Computed values

Within r2SCAN, KPt2B (I4/mmm) is found to have a formation energy of -0.30 eV per atom.
Within r2SCAN+rVV10, Zr3I5Cl (P21/m) is found to have a formation energy of -1.17 eV per atom.
Within PBE, TiCe2N3 (Immm) is found to have a formation energy of -1.44 eV per atom.
Within r2SCAN, MoFeN2 (P63/mmc) is found to have a formation energy of -0.40 eV per atom.
Within r2SCAN+U, NiTiB2O6 (R-3) is found to have a formation energy of -2.58 eV per atom.
TiOsP (Ima2) was studied in PBE, where its formation energy equals -0.84 eV per atom.
Within r2SCAN+rVV10, CuLuTe2 (P2/m) is found to have a formation energy of -0.96 eV per atom.
Within r2SCAN, InNi2Ce2 (P4/mbm) is found to have a formation energy of -0.45 eV per atom.
Within r2SCAN, SnAuCa (Imm2) is found to have a formation energy of -0.80 eV per atom.
InZn2AgS4 (Pmn21) was studied in HSE06, where its formation energy equals -0.75 eV per atom.
Within r2SCAN, SnCuSc (P63mc) is found to have a formation energy of -0.59 eV per atom.
Within r2SCAN, LiLa2OsO6 (R-3) is found to have a formation energy of -2.71 eV per atom.
schafarzikite (FeSb2O4) was studied in r2SCAN+rVV10, where its formation energy equals -1.42 eV per atom.
AlNaCs2As2 (Ibam) was studied in PBE, where its formation energy equals -0.57 eV per atom.
Within r2SCAN+rVV10, Rb2BaCaBr6 (P21/c) is found to have a formation energy of -2.23 eV per atom.
Within r2SCAN, LaOs2Ga2B (P4/mmm) is found to have a formation energy of -0.56 eV per atom.
Within r2SCAN, CdCs2Br4 (I4/mmm) is found to have a formation energy of -1.66 eV per atom.
WMnCuCl6 (P3) was studied in r2SCAN+U, where its formation energy equals -1.12 eV per atom.
Within HSE06, BaSO3 (P21/m) is found to have a formation energy of -2.25 eV per atom. Measurements on BaSO3 (P21/m) find a formation enthalpy of -282.5 kcal/mol (298 K).
Within r2SCAN, In2W15Ti3 (P4/mmm) is found to have a formation energy of -0.06 eV per atom.
Within r2SCAN+rVV10, CrTeI (Imma) is found to have a formation energy of -0.46 eV per atom.
Cu3LiSe3 (Pmmn) was studied in r2SCAN+rVV10, where its formation energy equals -0.41 eV per atom.
MoNb2B8 (C2/m) was studied in PBE, where its formation energy equals -0.51 eV per atom.
Within r2SCAN+rVV10, RbFeF3 (R-3m) is found to have a formation energy of -2.69 eV per atom.